[r2SCAN+D3(BJ)] As4Ca5P4 [C2/m]: hole conductivity effective mass (directional harmonic mean) = 0.570 m₀
[rVV10] Sn2O3 (ditin trioxide) [R-3], atomically thin sheet, 1L nanosheet: hole conductivity effective mass (directional harmonic mean) = 1.169 m₀
[GGA-PBEsol] Rb2CdZn2O4 [C2/m] (remark: doubtful): hole conductivity effective mass (directional harmonic mean) = 1.594 m₀
[HSE06+D3] beta-plumbous oxide: hole conductivity effective mass (directional harmonic mean) = 4.323 m₀
[r2SCAN+rVV10] AsCsO8PTa [Cm] (remark: doubtful): hole conductivity effective mass (directional harmonic mean) = 4.398 m₀
[r2SCAN meta-GGA] GeSSnTe [Pm]: hole conductivity effective mass (directional harmonic mean) = 0.268 m₀
[r2SCAN+rVV10] O6PtSrTe [P312]: hole conductivity effective mass (directional harmonic mean) = 3.242 m₀
[r2SCAN+rVV10] AlCo2SbTa2 [I-42d]: hole conductivity effective mass (directional harmonic mean) = 0.672 m₀
[r2SCAN-L] Ag2ZnSnS4 (AZTS) [Pmc2_1] (remark: doubtful): hole conductivity effective mass (directional harmonic mean) = 0.437 m₀
[r2SCAN meta-GGA] AsBiTe3 [P2_1/m]: hole conductivity effective mass (directional harmonic mean) = 0.481 m₀
[r2SCAN+rVV10] K2AuI2Br3 [P1] (remark: doubtful): hole conductivity effective mass (directional harmonic mean) = 0.293 m₀
[r2SCAN meta-GGA] CdHgMg4Se8Zn2 [Pm]: hole conductivity effective mass (directional harmonic mean) = 0.390 m₀, energy relative to the composition-weighted average of Mg2HgZnSe4 and Mg2CdZnSe4 in their R3m forms = 0.077 meV/atom
[GGA-PBEsol] AgAuCu2Ga4O8 [C2/m]: hole conductivity effective mass (directional harmonic mean) = 0.789 m₀, arithmetic mean of the Voigt and Reuss shear moduli = 59.89 GPa, E_Hill = 160.3 GPa, highest zone-center phonon frequency of the computed cell = 694.3 cm^-1, energy relative to the composition-weighted average of AgAu3Ga4O8 and Cu3AgGa4O8 in their R-3m forms = 1.486 meV/atom, Poisson's ratio (Hill) = 0.338
[GGA-PBEsol] Ag2BeS4Sn [I-4]: hole conductivity effective mass (directional harmonic mean) = 0.472 m₀
[WC] ZnIn4P4S [R3m]: hole conductivity effective mass (directional harmonic mean) = 0.160 m₀
[r2SCAN meta-GGA] Ca3Se4Sn [Pm-3m] (remark: doubtful: the gap is so narrow that the bands may be inverted): hole conductivity effective mass (directional harmonic mean) = 0.030 m₀
[HSE12] AlLaNbO8Ta [P2] (remark: doubtful): hole conductivity effective mass (directional harmonic mean) = 1.209 m₀
[rev-vdW-DF2] Br8NbO2TaTl2 [P1]: hole conductivity effective mass (directional harmonic mean) = 0.563 m₀, energy relative to the composition-weighted average of TlNbOBr4 and TlTaOBr4 in their C2 forms = 1.677 meV/atom
[r2SCAN meta-GGA] Br5InNa4 [I4/m]: hole conductivity effective mass (directional harmonic mean) = 0.532 m₀
[GGA-PBEsol] In5LiS4Se4 [P-42m] (remark: doubtful): hole conductivity effective mass (directional harmonic mean) = 0.381 m₀
[HSE06+D3] S7SeSn3Zr [Pm] (remark: doubtful): hole conductivity effective mass (directional harmonic mean) = 0.492 m₀
[rev-vdW-DF2] Re2S3Se [P-1]: hole conductivity effective mass (directional harmonic mean) = 1.175 m₀
[r2SCAN meta-GGA] AsGaIn2P2 [Cm]: hole conductivity effective mass (directional harmonic mean) = 0.148 m₀
[r2SCAN+D3(BJ)] ScHI2 [Cmcm]: hole conductivity effective mass (directional harmonic mean) = 1.146 m₀